perovskite SrZrO3 with 2 In for Zr and 1 O vacancy in 8 formula units, lowest arrangement found, stress-free, space group Pm, pseudocubic axes a ≤ b ≤ c by r²SCAN+rVV10 (remark: not checked against measurements) => lattice parameter along the a axis 4.098 Å, unit cell parameter b 4.101 Å, unit-cell dimension c 4.109 Å, V/f.u. 69.06 Å³, average bond angle at the anions bridging octahedra 155.1 degrees, largest cell-angle deviation Δθ_max from 90° 0.5 degrees
Be/Hf co-doped rocksalt GaN with 25% Be and 25% Hf on the cation sites, σ = 0, single SQS configuration, Ga₂₄Be₁₂Hf₁₂N₄₈ by PBEsol (remark: not checked against measurements) => cell parameter a 4.329 Å
perovskite cell of 8 BaTiO₃ units with co-substitution of 4 Ba by Y and 4 Ti by Al, space group P1, single quasi-random configuration, relaxed stress-free cell, referred to pseudocubic axes a ≤ b ≤ c by r²SCAN+rVV10 (remark: not checked against measurements) => lattice parameter along the a axis 3.837 Å, unit cell parameter b 3.841 Å, unit-cell dimension c 3.896 Å, V/f.u. 57.42 Å³, largest cell-angle deviation Δθ_max from 90° 0.1 degrees
zinc blende AlN co-doped with 12.5% Li and 12.5% Ta on the cation sites, σ = 0, single SQS configuration, Al₃₆Li₆Ta₆N₄₈ by r²SCAN+rVV10 (remark: not checked against measurements) => cell parameter a 4.443 Å
Ca-doped polar orthorhombic ZrO₂ (Pca2₁) with Ca on 6.25% of cation sites and charge-compensating vacancies on 3.12% of O sites, (111) growth plane, 0% biaxial strain, disorder represented by a single quasi-random Zr₃₀Ca₂O₆₂ supercell by PBEsol (remark: not checked against measurements; the polar phase is strongly distorted) => cell parameter a 5.202 Å, b-axis lattice parameter 5.085 Å, cell length c 5.135 Å
Ba-doped polar orthorhombic Hf₀.₂₅Zr₀.₇₅O₂ (Pca2₁) with Ba on 3.12% of cation sites and charge-compensating vacancies on 1.56% of O sites, σ = 0, single SQS configuration, Zr₂₄Hf₇BaO₆₃ by LDA (remark: not checked against measurements) => cell parameter a 5.225 Å, b-axis lattice parameter 5.008 Å, cell length c 5.049 Å
zinc blende AlN with In on 4.17% of the cation sites and Gd on 4.17% of the cation sites, stress-free, one quasi-random Al44In2Gd2N48 cell by LDA (remark: not checked against measurements) => cell parameter a 4.403 Å
IrAl₃ [P6₃/mmc, #194], isostructural with Na₃As by RPBE => unit-cell edge length a 4.319 Å, cell length c 7.830 Å [observed: c = 7.756 Å (Na3As type)]
layered hexagonal phase of AlN containing zinc at 16.7% and hafnium at 16.7% of the cation sites, constrained to stay flat, Al₃₂Zn₈Hf₈N₄₈ SQS supercell, one configuration, coherent with wurtzite (0001) at 0% biaxial strain by r2SCAN (remark: not checked against measurements) => cell parameter a 3.218 Å, cell length c 4.633 Å
zinc blende GaN co-doped with 8.33% Sr and 8.33% Si on the cation sites, σ = 0, single SQS configuration, Ga₄₀Sr₄Si₄N₄₈ by LDA (remark: not checked against measurements) => cell parameter a 4.508 Å
rock salt AlN with P on 8.33% of the anion sites, variable-cell relaxation to zero stress, Al₄₈P₄N₄₄ supercell by r2SCAN (remark: not checked against measurements) => cell parameter a 4.154 Å
Sb2Te3 [R-3m], tetradymite structure by rev-vdW-DF2 => unit-cell edge length a 4.323 Å, cell length c 30.561 Å
layered hexagonal phase of AlN containing lithium at 2.08% and silicon at 4.17% of the cation sites, constrained to stay flat, σ = 0, single SQS configuration, Al₄₅Si₂LiN₄₈ by r²SCAN+rVV10 (remark: not checked against measurements) => cell parameter a 3.284 Å, cell length c 4.131 Å
wurtzite ZnS doped with 4.17% Mg on the cation sites, σ = 0, single SQS configuration, Zn₄₆Mg₂S₄₈ by LDA (remark: not checked against measurements) => cell parameter a 3.748 Å, cell length c 6.156 Å
zinc-blende ZnO doped with 4.17% Li on the cation sublattice and compensated by 2.08% vacancies on the O sublattice, σ = 0, single SQS configuration, Zn₄₆Li₂O₄₇ by r²SCAN+rVV10 (remark: not checked against measurements) => cell parameter a 4.542 Å
zinc blende GaN co-doped with 12.5% Ca and 12.5% Ge on the cation sites, σ = 0, single SQS configuration, Ga₃₆Ca₆Ge₆N₄₈ by LDA (remark: not checked against measurements) => cell parameter a 4.535 Å
layered hexagonal phase of AlN containing magnesium at 8.33% and vanadium at 4.17% of the cation sites, constrained to stay flat, σ = 0, single SQS configuration, Al₄₂Mg₄V₂N₄₈ by r²SCAN+rVV10 (remark: not checked against measurements) => cell parameter a 3.311 Å, cell length c 4.156 Å
zinc blende GaN co-doped with 8.33% Li and 16.7% Hf on the cation sites, σ = 0, single SQS configuration, Ga₃₆Hf₈Li₄N₄₈ by r²SCAN+rVV10 (remark: not checked against measurements) => cell parameter a 4.571 Å
rock-salt BaO with 2 Ca for Ba in 16 formula units, one quasi-random cell, stress-free, space group Fmmm, pseudocubic axes a ≤ b ≤ c by r²SCAN+rVV10 (remark: not checked against measurements; its symmetry isn't settled) => lattice parameter along the a axis 5.436 Å, unit cell parameter b 5.438 Å, unit-cell dimension c 5.438 Å, V/f.u. 40.19 Å³, largest cell-angle deviation Δθ_max from 90° 0.3 degrees
Zn/Ge co-doped rocksalt AlN with 25% Zn and 25% Ge on the cation sites, σ = 0, single SQS configuration, Al₂₄Zn₁₂Ge₁₂N₄₈ by PBEsol (remark: not checked against measurements) => cell parameter a 4.148 Å
zinc blende AlN co-doped with 16.7% Li and 16.7% P on the cation sites, σ = 0, single SQS configuration, Al₃₂Li₈P₈N₄₈ by r2SCAN (remark: not checked against measurements) => cell parameter a 4.334 Å
layered hexagonal phase of ZnO containing lithium at 25% and gallium at 25% of the cation sites, constrained to stay flat, σ = 0, single SQS configuration, Zn₂₄Li₁₂Ga₁₂O₄₈ by PBEsol (remark: not checked against measurements) => cell parameter a 3.404 Å, cell length c 4.334 Å
layered hexagonal (held flat) AlN with In on 12.5% of the cation sites and Gd on 12.5% of the cation sites, stress-free, one quasi-random Al36In6Gd6N48 cell by LDA (remark: not checked against measurements) => cell parameter a 3.417 Å, cell length c 4.387 Å
layered hexagonal phase of AlN containing calcium at 16.7% and zirconium at 16.7% of the cation sites, constrained to stay flat, Al₃₂Ca₈Zr₈N₄₈ SQS supercell, one configuration, coherent with wurtzite (0001) at +2% biaxial strain by LDA (remark: not checked against measurements) => cell parameter a 3.351 Å, cell length c 4.490 Å